Computed values

| crystal | space group | system | theory | remark | result |
|---|---|---|---|---|---|
| CaScSe2 | R-3m | (11-20) surface, 5.9 Å film | GGA-PBEsol | - | specific surface energy 0.9 J m-2 |
| tetragonal Nb3IrPt2 (110) | P4/mmm, no. 123 | 6.0 Å thin film | HISS | doubtful: it includes the strain energy of another functional's geometry | specific surface energy 2.9 J m-2 |
| rhombohedral RbYTl2Cl6 | R3, no. 146 | neutral Y self-interstitial (Y_i), 30-atom supercell, referenced to the pure elements | r²SCAN | doubtful: it includes the strain energy of another functional's geometry | energy of formation 0.5 eV |
| YLuO3 | R-3 | Ti substituting for Y, 1 in 6 | r²SCAN | - | length of lattice vector a 5.667 angstrom; lattice parameter c 14.77 angstrom; avg. dopant–NN distance (6 neighbors) 2.117 angstrom; atomic volume change ΔΩ/Ω_0 -2.663 % |
| tetragonal YbMn2Ge2 (100) | I4/mmm, no. 139 | 7.8 Å thin film | HISS | - | calculated band-gap energy 0.0 eV |
| Ag4Cu | - | (001) film, ~9 Å thick ({111} of the parent cubic lattice) | optPBE-vdW | - | calculated band-gap energy 0.0 eV |
| trigonal Ba3LaTa2O9 | P-3m1, no. 164 | Nb substituting for Ta (Nb_Ta), 1 in every 6 substituted | r²SCAN+rVV10 | - | DOS within ~0.4 eV of E_F 0.212 states/eV per atom |
| SnGa4O7 | Pmn21 | Al substituting for Sn, 1 in 4 | r²SCAN | - | length of lattice vector a 12.92 angstrom; b-axis lattice constant 5.343 angstrom; lattice parameter c 5.090 angstrom; avg. dopant–NN distance (3 neighbors) 1.780 angstrom; atomic volume change ΔΩ/Ω_0 0.606 % |
| rhombohedral Ti8C4N3O | R-3m, no. 166 | neutral vacancy on the Ti sublattice (V_Ti) (next to 3 C and 3 N), supercell size: 32 atoms | DFT-LDA | - | DOS within ~0.4 eV of E_F 0.295 states/eV per atom |
| YRuSn3 | I4mm | - | GGA-PBEsol | - | E_f -0.3 eV atom⁻¹ |
| Cd2Zn2S3Se | R3m | - | Stillinger-Weber (force field) | - | average volume per atom 23 Å³ per atom |
| CoCl3 | C2/m | sheet, 3 layers | HLE17 | - | E_vac − E_CBM 7.3 eV |
| tetragonal ordered Sc0.8Al0.2N | I4/m, no. 87 | neutral vacancy on the N sublattice (V_N) (next to 2 Al and 4 Sc), supercell size: 30 atoms | GGA-PBEsol | doubtful | total spin moment m_s of the cell 0.143 Bohr magnetons; maximum atom-resolved spin moment 0.008 Bohr magnetons |
| tetragonal ScPt12Sn3 | P4/mmm, no. 123 | neutral vacancy on the Pt sublattice (V_Pt) (site 5 of 5), 32-atom supercell, referenced to the pure elements | PET-OMat-S (machine-learned potential) | - | energy of formation 0.6 eV |
| rhombohedral SnZrO3 | R-3, no. 148 | neutral vacancy on the Sn sublattice (V_Sn), 40-atom supercell, referenced to the pure elements | MACE-MPA-0 (machine-learned potential) | doubtful: it includes the strain energy of another functional's geometry | energy of formation 2.9 eV |
| LiEuH3 | Pm-3m | Al substituting for Li, 1 in 7 | GGA-PBEsol | - | length of lattice vector a 3.679 angstrom; avg. dopant–NN distance (6 neighbors) 1.758 angstrom; atomic volume change ΔΩ/Ω_0 2.128 % |
| Pd2Se3 | R-3c | neutral Se-on-Pd antisite, 30-atom cell | HSE12s | - | DOS within ~0.4 eV of E_F 0.413 states/eV per atom |
| InGaSeTe | - | Pb substituting for In (Pb_In) in a sheet, 1 in every 9 substituted | HSE | - | calculated widest band gap in the vicinity of the Fermi level 0.622 eV; maximum atom-resolved spin moment 0.178 Bohr magnetons |
| cubic PtBiAs | P213, no. 198 | - | HSE | - | calculated band-gap energy 0.0 eV |
| tetragonal SrTaNO2 | I4cm, no. 108 | - | RPA@r²SCAN | - | E_f -2.6 eV atom⁻¹ |
| orthorhombic BaZnO2 (010) | Pna21, no. 33 | 11.0 Å thin film | HSE | - | calculated band-gap energy 3.4 eV |
| Ag3SnSb | P21/m | - | r²SCAN | - | average volume per atom 22 Å³ per atom |
| trigonal CsTlTe | P3m1, no. 156 | - | DFT-LDA | - | bulk modulus 20 GPa |
| trigonal CaMnF6 | P312, no. 149 | - | GGA-PBEsol | - | calculated widest band gap in the vicinity of the Fermi level 2.369 eV; calculated highest occupied to lowest unoccupied eigenvalue gap 2.369 eV |